Simulation summary

Task: estimate the r2SCAN result for an H atom (neighbours Zn at 1.71 Å (which has 3 O), In at 1.99 Å (4 O), In at 2.13 Å (5 O); nearest O at 2.74 and 2.84 Å) at an O vacancy holding one H (charge +1; as H on metal; the missing O was bonded to 2 In and 2 Zn; nearest metals Zn at 1.9 Å, In at 2.1 Å, In at 2.2 Å, Zn at 2.3 Å and Zn at 3.0 Å) in amorphous In-Zn mixed oxide with a molar In-to-Zn ratio of 1:1 (remark: such values missed their lab check, which had only other elements; a learned potential made the glass).
Answer: ²H C_Q -0.040 MHz and quadrupolar asymmetry parameter ηQ 0.86

Task: estimate the LAK on r2SCAN geometries result for an H atom (of a hydroxyl; nearest O at 1.011 and 1.63 Å; its O has Ga at 1.95 Å (which has 5 O), In at 2.15 Å (6 O)) at interstitial H (charge -1; as a hydroxyl; nearest metals Ga at 2.3 Å, In at 2.7 Å, Zn at 2.7 Å, In at 2.9 Å and In at 3.0 Å) in a-InGaZnO (In:Ga:Zn = 2:1:3) (remark: such values missed their lab check, which had only other elements; a learned potential made the glass; the structure isn't a minimum in HSE06; it may ionize in a larger cell; metals trap two of the electrons, and in HSE06 such forms are almost never as stable as charge +1).
Answer: ²H C_Q 0.164 MHz and quadrupolar asymmetry parameter ηQ 0.12

Q: What does r2SCAN give for an H atom (neighbours Zn at 1.65 Å (which has 4 O), Zn at 1.67 Å (3 O); nearest O at 2.67 and 2.73 Å) at an O vacancy holding one H (charge -1; as H on metal; the missing O was bonded to 4 Zn; nearest metals Zn at 1.7 Å, Zn at 1.8 Å, Zn at 2.3 Å, Zn at 3.2 Å and Zn at 3.4 Å) in amorphous In-Zn oxide (In:Zn = 1:2) (remark: such values missed their lab check, which had only other elements; a learned potential made the glass; it may ionize in a larger cell; metals trap two of the electrons, and in HSE06 such forms are almost never as stable as charge +1; includes a lasting rearrangement of the glass)?
A: The ²H C_Q is 0.084 MHz and the quadrupolar asymmetry parameter ηQ is 0.08.

Task: estimate the r2SCAN result for an H atom (neighbours Ga at 1.56 Å (which has 3 O), Ga at 2.08 Å (4 O); nearest O at 2.39 and 2.51 Å) at an O vacancy with one H 3.0 Å away (charge +1; as H on metal; the missing O was bonded to 2 In and 2 Ga; the metals nearest to the vacant site are In at 2.2 Å, Ga at 2.4 Å, Ga at 2.4 Å, In at 2.8 Å and Ga at 3.4 Å) in amorphous In-Ga mixed oxide with a molar In-to-Ga ratio of 1:1 (remark: such values missed their lab check, which had only other elements; a learned potential made the glass).
Answer: ²H C_Q 0.076 MHz and quadrupolar asymmetry parameter ηQ 0.20